First-principles data

We ran HSE06 on r²SCAN geometries on an O atom (bonded to 2 In and 2 Zn; 3.21 Å from the defect) at interstitial H (charge +1; as a hydroxyl; nearest metals Zn at 2.3 Å, Zn at 2.4 Å, Ga at 2.5 Å, In at 2.9 Å and In at 2.9 Å) in amorphous oxide with a metal composition of In:Ga:Zn = 2:1:3 (remark: such values missed their lab check; a learned potential made the glass) and found that its ¹⁷O NMR quadrupolar coupling parameter C_Q is -1.44 MHz.

We ran HSE06 hybrid DFT on a threefold-coordinated Si with a dangling bond and three Si neighbours near the interface of SiO2 with Si0.75Ge0.25(001) pseudomorphically strained to Si (0.8 Å into the Si0.75Ge0.25 from interface 2, total charge 0, reaction: Si• + NH3 → Si-NH2 + H) (remark: one path at one site in one model; the bonds that change differ from those named; the released atom ends up bonded, not free; the products have a lower arrangement; not checked against measurements) and found that its ETS − EFS is 0.75 eV and its energy of the final state relative to the initial state is 1.06 eV.

We ran transition-state theory on r²SCAN+rVV10 (no better than guessing on published processes) on the initial uptake of MoO2Cl2 after the inhibitor acetylacetone (enol) (100 Pa; a full layer wherever it stays) on TiN(111), with a full layer of O in the places of the next N, and H on one O in three versus amorphous HfO2 with 6.7 OH per nm² (precursor at 10 Pa) (remark: this method missed its lab check on sticking probabilities; first steps on ideal surfaces, not a film's selectivity; one patch of a glass that a learned potential made; the limits are for a further step that takes 1 s or no time; this approach missed its lab check on selectivity; uptake on HfO2 is rough; uptake on oxidised TiN is rough) and found that its lower bound on log10 of the oxidized TiN:HfO2 uptake-rate ratio at 250 °C is 5.5, its lower bound on log10 of the oxidized TiN:HfO2 uptake-rate ratio at 400 °C is 4.4, its upper limit of log10 of the uptake rate on oxidised TiN over that on HfO2 at 250 °C is 7.0 and its upper limit of log10 of the uptake rate on oxidised TiN over that on HfO2 at 400 °C is 6.5.

When a t-Hf0.5Zr0.5O2 (101) slab in vacuum (P42/nmc, 3 cation layers) (3.6 × 3.6 × 5.2 Å cell setting, Hf/Zr ordered in alternate layers, 4 O removed per 45 Å² of each surface and 2 F added per atom removed) is calculated with r²SCAN+rVV10 (remark: not checked against measurements; the film left that phase as it relaxed, and what it became depends on the search; the phase may yet survive in DFT), the effective coordination number (ECoN) of cation layer 1 from the higher-vacuum-level surface is 6.7, the effective coordination number (ECoN) of cation layer 2 from the higher-vacuum-level surface is 6.0 and the effective coordination number (ECoN) of cation layer 3 from the higher-vacuum-level surface is 6.9.

We ran rev-vdW-DF2 on HI on the Si-terminated (111) surface of CoSi2 precovered with 7.2 I/nm² (periodic surface cell of 1.12 square nanometres) (remark: this method missed its lab check on clean surfaces) and found that its ΔE_ads (negative for stable adsorption) is -0.41 eV.

When the reaction 1/2 Cl2(g) → Cl(surface) on Si(111), with one Cl on each top Si atom, after adsorbing 1.7 Cl per nm² (1.15 nm² cell) is calculated with r²SCAN+rVV10 (remark: this method missed its lab check on metals; a rebuilt layer, which a real surface needn't reach), the average ΔE of reaction over the coverage range from zero to the present coverage is -0.44 eV.

When an adlayer of OH on Mo(110) (1.12 nm² cell) is calculated with r²SCAN+rVV10//rev-vdW-DF2 (remark: at best metastable in rev-vdW-DF2), the E_form per adsorbate (mean, 15.2 nm⁻², reference states H2O(g), H2(g)) is -1.24 eV.

We ran scalar-relativistic LDA on the Br + Lu system (two neutral atoms in free space) (lowest-energy state found, zero impact parameter, as a function of c.m. collision energy) (remark: not checked against measurements) and found that its classical turning point at 1 eV is 1.821 Å, its classical turning point at 3 eV is 1.763 Å, its classical turning point at 10 eV is 1.628 Å, its classical turning point at 30 eV is 1.426 Å, its classical turning point at 100 eV is 1.152 Å and its classical turning point at 300 eV is 0.908 Å.

We ran LAK on r²SCAN geometries on an O atom (bonded to 1 In, 1 Ga and 2 Zn; 2.84 Å from the defect) at an O vacancy holding one H (charge +1; as H on metal; the missing O was bonded to 1 In and 3 Zn; nearest metals Zn at 1.9 Å, Zn at 2.0 Å, In at 2.0 Å, Zn at 2.8 Å and Zn at 3.3 Å) in amorphous InGaZnO4 (remark: such values missed their lab check; a learned potential made the glass; includes a lasting rearrangement of the glass) and found that its ¹⁷O NMR quadrupolar coupling parameter C_Q is 2.21 MHz.

We ran ωB97M-V//ωB97X-D3(BJ) on SiOBr⁻ formation by electron attachment to gas-phase SiOFBr with loss of a neutral fluorine atom (remark: not checked against measurements) and found that its thermodynamic energy threshold E_thr at 0 K is 2.72 eV.

When Pt5 cluster on freestanding monolayer MoS2 with one in 16 top S atoms missing (unreacted adsorbed state) is calculated with rev-vdW-DF2 (remark: the same calculation in r2SCAN+rVV10 missed its lab check; the flat form isn't level), the energy of the heaped or upright form less the flat-lying form is -1.42 eV.

We ran r²SCAN+rVV10 with PBEsol's Born charges and ε∞ on perovskite-type SrHfO3 with 2 Y on the Hf sublattice and 1 vacancy on the O sublattice per 8 formula units (0 K clamped monodomain response, lowest-energy atomic arrangement found, zero-stress geometry in Pm, axes apc ≤ bpc ≤ cpc) (remark: not checked against measurements) and found that its effective k value along a over ±1 MV/cm is 31.4, its change in a-axis polarization from 0 to 1 MV/cm is 2.69 μC/cm² and its capacitive energy density at an a-axis electric field of 1 MV/cm is 1.35 J/cm³.

When a gallium–phosphorus defect pair (Ga(Si)–P(Si)) in alpha-quartz SiO2 (charge -1, spin 1/2, about C1 symmetry, nucleus: O with 1 Si at 1.61 Å and 1 P at 1.69 Å, 1.69 Å from the atom with the most spin) is calculated with PBEsol on HSE06 geometries (remark: this charge is never the stable one), the isotropic hyperfine parameter a for ¹⁷O is -144 MHz, the ¹⁷O axial hyperfine parameter b with A∥ = a + 2b is -26.5 MHz, the ¹⁷O quadrupole coupling constant is -5.72 MHz and the site spin magnetisation (Voronoi-cell integration) is 0.173 electrons.

We ran transition-state theory on rev-vdW-DF2//r²SCAN+rVV10 on the reaction [C2H3O2]* + Hf(NMe2)4 → NMe2* + [C2H3O2]Hf(NMe2)3* (Hf(NMe2)4 = tetrakis(dimethylamido)hafnium) at a full inhibitor layer of acetic acid (bound by AcOH → C2H3O2* + ½ H2; 6.8 per nm²), less one molecule per cell, on bare Co(0001) (1.47 nm² cell, gas at 10 Pa) (remark: not checked against measurements; an upper limit; from a constrained structure, not a true saddle; the true top may be higher; with estimated vibrations) and found that its lg(k/s⁻¹) for the reaction starting from the adsorbed state, 250 °C is -11.5.

We ran r²SCAN+rVV10 on one NH3 molecule in Si36N22C28H54 model of a-SiCN:H at 39 at% H (static structure, most stable location in one simulation box, center-to-nearest-atom distance in undisturbed glass: 0.33 Å, shortest contact: N···Si 1.80 Å) (remark: the glass is a bond-switching model; bonds of the glass change) and found that its highest harmonic vibrational wavenumber of the guest in the rigid glass is 3500 cm⁻¹, its 2nd highest harmonic normal-mode frequency of the gas species with the glass network fixed is 2960 cm⁻¹, its 3rd highest harmonic frequency of the guest (host atoms fixed) is 2580 cm⁻¹, its 4th highest harmonic frequency from the guest-only partial Hessian is 1630 cm⁻¹, its 5th highest harmonic frequency from the guest-only partial Hessian is 1510 cm⁻¹ and its 6th highest harmonic frequency from the guest-only partial Hessian is 1370 cm⁻¹.

When an O vacancy with added F near the interface of amorphous Al2O3 on amorphous InGaZn4O7 (5.2 Å into the amorphous Al2O3 from interface 1) is calculated with HSE06 hybrid DFT (remark: one site in one model; a nearby site is lower; a lower state of another sort isn't counted; includes a wider rearrangement of the stack; a lower structure may be missing; not checked against measurements), the energy to release F to an interstitial site 3.7 Å into amorphous Al2O3, Fermi level at the VBM of amorphous InGaZn4O7 is 0.85 eV, the Eb(F) referenced to F interstitial 3.7 Å inside a-Al2O3, bound > 0, EF = midgap of a-InGaZn4O7 is 1.42 eV and the Eb (positive if bound) vs. interstitial F 3.7 Å into amorphous Al2O3, EF at the conduction band minimum of amorphous InGaZn4O7 is 1.42 eV.

When gaseous Pd(allyl) (name: (allyl)palladium) is calculated with binary-encounter-Bethe (BEB) theory on Hartree-Fock orbitals with an ωB97M-V threshold (remark: not checked against measurements; Hartree-Fock's electronic state may differ from DFT's), the maximum total electron ionization cross section σ_max is 14.0 Å² and the incident electron energy at maximum ionization cross section is 76 eV.

We ran B3LYP-D4/C-PCM on the second intermediate in the aqueous cleavage of the Si-N bond of Si(NH2)3-NHBH2 (a cluster model of SiBN) by water (3 further explicit waters, in pure water, associative path; at this point: adduct) and found that its r(Si–N_leaving) is 1.869 Å.

When the reaction Mn(NH3)2* + 2 Cl* → Mn vacancy + MnCl2(NH3)2(g) at a top Mn atom (originally bonded to 5 Cl) on MnCl2(10-14) facet (in-plane supercell area: 1.58 nm2) is calculated with HSE06-D3(BJ)//r²SCAN+rVV10 (remark: not checked against measurements), the energy to desorb the etch product is 2.78 eV.

When the gas-phase oxidative addition Ru(acac)2(CO) + NH3 → RuH(acac)2(NH2)(CO) (acac: acetylacetonate) is calculated with ωB97M-V//ωB97X-D3(BJ) (remark: this method missed its lab check on activation energies), the enthalpic barrier at 298 K from infinitely separated reactants along the singlet reaction path is 203.7 kJ/mol.

We ran PBEsol on HSE06 geometries on a copper dopant on an indium site in c-In2O3 (charge +1, spin 3/2, on the In site with 6 O at a mean 2.18 Å, about C1 symmetry, nucleus: In with 6 O at 2.11 to 2.26 Å, 3.97 Å from the atom with the most spin) (remark: the ground state is unsure; not a gapped ground state in this method; the isotropic part lacks core polarization) and found that its Fermi contact hyperfine parameter a of ¹¹⁵In is -34.8 MHz and its axial hyperfine parameter b for indium-115 (with A∥ = a + 2b) is -0.62 MHz.

We ran ωB97M-V//ωB97X-D3(BJ) on the gas-phase dissociative electron attachment e⁻ + AlCl3 → AlCl2⁻ + Cl (remark: not checked against measurements) and found that its thermodynamic energy threshold E_thr at 0 K is 2.58 eV.

When the gas-phase reaction Ir(acac)3 → Ir(acac)2(CH3) + CH3C(O)CHCO (acac: acetylacetonate) is calculated with optB88-vdW//PBE0-D3(BJ) (remark: not checked against measurements), the molar reaction enthalpy at 298 K is 210.0 kJ/mol.

When Ti substituting for Al at the (211) twin boundary in θ-CuAl2 (areal solute density 1.36 atoms/nm²) is calculated with r2SCAN meta-GGA (remark: may include another fault beside the boundary), the nearest-neighbor Ti-Cu distance (shortest) is 2.66 Å, the nearest-neighbor Ti-Al distance (shortest) is 2.67 Å, the QTAIM (Bader) atomic charge of the Ti solute is 1.21 e and the segregation-induced normal expansion of the grain boundary, relative to the undecorated boundary is 0.02 Å.

When a coherent epitaxial Nb film on Mg(0001) is calculated with rev-vdW-DF2 (remark: the same calculation in r2SCAN+rVV10 missed its lab check on wetting; the program warned about an electronic state), the binding energy per atom of the first monolayer relative to free atoms (positive = bound) is 5.50 eV.

We ran r²SCAN+rVV10 on the reaction Si-Si + NH3 → Si-NH2 + H-Si of one molecule with one Si-Si bond in glassy SiO_x at x = 1.5 (Si44O66 structural model) (selected typical bond: 2.29 Å, target Si coordination: 2 O and 2 Si, leaving Si coordination: 1 O and 3 Si, angles to the bond at the leaving atom: 101°, 104°, 110°) (remark: not checked against measurements; the glass is a bond-switching model) and found that its pre-reactive complex energy relative to the separated reactants (free molecule and empty glass) is -0.65 eV.

When the reaction YCl3(PMe3)* + 3 H* (on O) → Y vacancy holding 3 H + YCl3(PMe3)(g) at a top Y atom (originally bonded to 5 O) on bare bixbyite Y2O3(111) (1.94 nm² cell) is calculated with ωB97M-V//r²SCAN+rVV10 (remark: not checked against measurements; a state may be metastable), the energy to desorb the etch product is 7.10 eV.

When the reaction MoCl5 → MoCl4* + Cl* at a full inhibitor layer of butylphosphonic acid (bound by BuPO3H2 → PC4H10O3* + ½ H2; 5.4 per nm²) on clean (111) surface of copper (1.48 nm² supercell, gas pressure 10 Pa) is calculated with transition-state theory on r²SCAN+rVV10 (remark: not checked against measurements; a higher saddle may lie on the way; a lower path may exist; from a constrained structure, not a true saddle; the inhibitors move aside, over an unknown barrier; the top may be a constrained point on the way into the layer; with estimated vibrations), the log kb (base 10, backward reaction, s⁻¹) at 400 °C is 7.1.

We ran r²SCAN+rVV10//rev-vdW-DF2 on CH2OH* → CH2* + OH* on Rh(211) (remark: not checked against measurements; the slab's lower magnetic state isn't used) and found that its reaction energy relative to isolated adsorbed species, without coadsorbate interactions is -0.71 eV.

We ran GGA-PBEsol on polar orthorhombic (Pca21) ZrO2 with uncompensated vacancies on 3.12% of the O sites (stress-free, Zr32O62 cell, single domain, axis 1 the long one and 3 along the polarization as counted from fluorite) (remark: not checked against measurements) and found that its stress-form piezoelectric constant (e33) is -1.91 C/m2, its stress-form piezoelectric constant (e31) is -1.37 C/m2, its stress-form piezoelectric constant (e32) is -1.72 C/m2, its stress-form piezoelectric constant (e15) is -0.23 C/m2 and its stress-form piezoelectric constant (e24) is 0.76 C/m2.

We ran PBE0-D3(BJ)//ωB97X-D3(BJ) on the gas-phase dissociative ionization e⁻ + ZnCl(NMe2) → Zn(NMe2)⁺ + Cl + 2 e⁻ (remark: not checked against measurements) and found that its thermodynamic energy threshold E_thr at 0 K is 11.67 eV.

When Si on Ge's site in cristobalite-like GeSe2 (I-42d) is calculated with r²SCAN+rVV10 with HSE06 band edges (remark: a further charge may be stable), the single stable charge state of the dopant is 0.00 e.